Computed values

K$_{2}$PbPuCl$_{8}$ (#10) | r²SCAN+U | n(Pu 5f) per atom summed over filled states 4.8 | barycentre of the filled part of the Pu 5f band referenced to the valence band edge E$_{v}$ -2.55 eV | n(Cl 3p) per atom summed over filled states 5.5 | barycentre of the filled part of the Cl 3p band referenced to the valence band edge E$_{v}$ -2.01 eV
Tl$_{3}$Co(NO$_{2}$)$_{6}$ (#202) | HSE | theoretical band-gap energy 2.91 eV
RhPt5B3 (C2/m) | r²SCAN | maximum ρλ over the transport axes 31.4 ×10⁻¹⁶ Ω m²
Rb$_{9}$Au$_{3}$O$_{2}$ (#164) | HSE | theoretical band-gap energy 0.00 eV
Sr$_{2}$Rh$_{3}$CuBi$_{4}$ (#115) | r²SCAN+rVV10 | strontium 4d density of states at the Fermi energy per eV per strontium atom 0.42 | rhodium 4d density of states at the Fermi energy per eV per rhodium atom 0.81 | copper 3d density of states at the Fermi energy per eV per copper atom 0.15 | bismuth 6s density of states at the Fermi energy per eV per bismuth atom 0.069 | bismuth 6p density of states at the Fermi energy per eV per bismuth atom 0.50
Mg2Ni2Ge (Immm) | r²SCAN | C$_{11}$ 217 GPa | C$_{12}$ 84.7 GPa | C$_{13}$ 59.4 GPa | C$_{22}$ 215 GPa | C$_{23}$ 37.6 GPa | C$_{33}$ 131 GPa
NaSrAs (#62) | r²SCAN+rVV10 shifted to the HSE06 gap | long-wavelength refractive index 2.74 | ε$_{inf}$ 7.52 | index of refraction at 589 nm 3.43 | optical birefringence (λ → ∞) 0.072 | optical birefringence at 589 nm 0.248 | E$_{onset}$ (direct absorption, α = 1/μm) 1.81 eV
SrAg$_{2}$F$_{8}$ (#82) | r²SCAN | energy separation between the two highest valence bands 0.00 eV
BaIr$_{2}$BAs (#107) | r²SCAN (remark: metallic, and in good metals electrons carry most of the heat) | electronic thermal conductivity at 300 K from the Wiedemann–Franz law (PBEsol) 19 W/m-K | ratio of bulk modulus to shear modulus 1.69 | longitudinal sound velocity 4.19 km s⁻¹ | shear-wave speed c$_{s}$ 2.41 km s⁻¹ | average sound speed v$_{avg}$ 2.67 km s⁻¹ | Debye temperature (Θ$_{D}$) 296 K | theoretical minimum κ$_{L}$ 0.69 W/m-K
TaW$_{4}$Mo$_{5}$ (#123) | r²SCAN | DOS at E$_{F}$ with SOC 0.47 per eV per atom
AlAsS4 (I-4) | r²SCAN+rVV10 | formation energy relative to the convex hull 80 meV atom⁻¹ | E$_{coh}$ 3.70 eV/atom | crystallographic density D$_{x}$ 2.73 g cm⁻³
Cu$_{6}$Si (#166) | r²SCAN | plasma frequency ω$_{p}$ 7.75 eV | root mean square (RMS) electron velocity on the Fermi surface 9.98 ×10⁵ m/s | product of electrical resistivity ρ and carrier mean free path λ 8.30 ×10⁻¹⁶ Ω m² | min. plasma freq. 7.33 eV | plasma frequency along the direction where it is highest 7.95 eV | best-axis ρλ 7.79 ×10⁻¹⁶ Ω m²
BaSrCu$_{4}$V$_{4}$O$_{16}$ (#122) | r²SCAN+U | atomic volume 12.6 Å3/atom
Y2IrCu2 (C2/m), 193Ir Mössbauer spectrum | r²SCAN | chemical isomer shift of Ir relative to iridium metal 1.95 mm/s
C$_{16}$H$_{12}$Cl$_{3}$NO$_{3}$ (#2) | r²SCAN+rVV10 | mean Bader basin volume V$_{Bader}$ of C 9.7 Å^3 | mean Bader basin volume V$_{Bader}$ of H 6.2 Å^3 | mean Bader basin volume V$_{Bader}$ of O 17.0 Å^3 | mean Bader basin volume V$_{Bader}$ of N 11.4 Å^3 | mean Bader basin volume V$_{Bader}$ of Cl 30.4 Å^3
CuTa$_{2}$S$_{4}$ (#156) | r²SCAN+rVV10 | elastic shear modulus 39.6 GPa | E 101 GPa | Poisson's ratio σ 0.27 | crystallographic density D$_{x}$ 7.47 g cm⁻³ | B 66.5 GPa | universal anisotropy factor A$_{U}$ 3.6
PdB$_{2}$S$_{4}$O$_{16}$ (#2) | r²SCAN+rVV10 | C$_{24}$ -24.8 GPa | C$_{25}$ 10.7 GPa | C$_{26}$ -15.6 GPa | C$_{34}$ -9.0 GPa | C$_{35}$ 10.3 GPa | C$_{36}$ -4.2 GPa
La2Cu4Ge3As (P4mm) | r²SCAN | Re ε$_{r}$ at 633 nm wavelength 5.4 | imaginary dielectric function ε$_{2}$(633 nm) 17
Mg$_{3}$RhCu$_{2}$In$_{3}$ (#189) | r²SCAN | hyperbolic bandwidth 0.00 eV | absorptive part ε$_{2}$ of the interband dielectric function averaged from 800 to 2500 nm 67
ScIrSn (#194) | r²SCAN | n(Sc 3d) per atom summed over filled states 1.9 | mean energy of the filled scandium 3d states measured from the Fermi level -2.44 eV | n(Ir 5d) per atom summed over filled states 8.2 | mean energy of the filled iridium 5d states measured from the Fermi level -2.67 eV | n(Sn 5s) per atom summed over filled states 1.4 | mean energy of the filled tin 5s states measured from the Fermi level -8.43 eV
CsKYb2P2 (P4mm) | r²SCAN+rVV10 | nearest-neighbour bond length d(Yb–P) 2.82 angstrom | nearest-neighbour bond length d(Cs–P) 3.49 angstrom | nearest-neighbour bond length d(K–P) 3.49 angstrom
Ca$_{2}$PdAg$_{6}$ (#12) | r²SCAN | n(Pd 4d) per atom summed over filled states 9.7 | mean energy of the filled palladium 4d states measured from the Fermi level -2.81 eV | n(Ag 4d) per atom summed over filled states 9.9 | mean energy of the filled silver 4d states measured from the Fermi level -4.87 eV
SrLaPd$_{2}$In$_{4}$ (#38) | r²SCAN | C$_{11}$ 92.2 GPa | C$_{12}$ 65.9 GPa | C$_{13}$ 41.4 GPa | C$_{22}$ 114 GPa | C$_{23}$ 53.5 GPa | C$_{33}$ 76.3 GPa
Ni$_{14}$RuIr (#38) | r²SCAN | magnitude of the Ru spin magnetic moment with spin-orbit coupling 0.83 Bohr magnetons | magnitude of the Ir spin magnetic moment with spin-orbit coupling 0.42 Bohr magnetons | net spin moment μ$_{S}$ from a spin-orbit calculation 11.58 μB per formula unit
C2H8N10O4 (P21/c) | r²SCAN+rVV10 | DOS effective mass m$_{d}$* of the conduction band 14 mₑ | N$_{C}$ (300 K) 1.3e+21 cm^-3 | ΔE to next CB 0.00 eV | valence-band hole effective mass 13 mₑ | m*$_{DOS}$,h 16 mₑ | effective density of states at the valence band edge at 300 K 1.5e+21 cm^-3
ThOTe (P4/nmm) | r²SCAN | DOS effective mass m$_{d}$* of the conduction band 0.84 mₑ | N$_{C}$ (300 K) 1.9e+19 cm^-3 | ΔE to next CB 0.50 eV | valence-band hole effective mass 0.44 mₑ | m*$_{DOS}$,h 1.1 mₑ | effective density of states at the valence band edge at 300 K 2.7e+19 cm^-3
Ba3PuO6 (P21/c) | HSE | theoretical band-gap energy 2.87 eV
Nb4AuGaC2 (P-6m2) | r²SCAN | n(Nb 4d) per atom summed over filled states 4.1 | mean energy of the filled niobium 4d states measured from the Fermi level -3.21 eV | n(Au 5d) per atom summed over filled states 9.5 | mean energy of the filled gold 5d states measured from the Fermi level -4.79 eV | n(Ga 4s) per atom summed over filled states 1.1 | mean energy of the filled gallium 4s states measured from the Fermi level -6.46 eV
Re$_{2}$P$_{5}$ (#2) | r²SCAN + spin-orbit coupling | r2SCAN E$_{g}$ w/ SOC 0.61 eV
Y$_{2}$CSe (#160) | HSE | theoretical minimum direct energy gap 1.09 eV | theoretical E$_{g}$^SOC 0.89 eV
Rh$_{4}$BeSi$_{2}$ (#123) | r²SCAN | plasma frequency ω$_{p}$ 6.59 eV | root mean square (RMS) electron velocity on the Fermi surface 8.58 ×10⁵ m/s | product of electrical resistivity ρ and carrier mean free path λ 10.2 ×10⁻¹⁶ Ω m² | min. plasma freq. 6.46 eV | plasma frequency along the direction where it is highest 6.65 eV | best-axis ρλ 10.0 ×10⁻¹⁶ Ω m²
La$_{4}$IrPtSe$_{2}$ (#10) | r²SCAN+rVV10 | plasma frequency ω$_{p}$ 2.96 eV | root mean square (RMS) electron velocity on the Fermi surface 3.53 ×10⁵ m/s | product of electrical resistivity ρ and carrier mean free path λ 22.4 ×10⁻¹⁶ Ω m² | min. plasma freq. 2.57 eV | plasma frequency along the direction where it is highest 3.29 eV | best-axis ρλ 19.3 ×10⁻¹⁶ Ω m²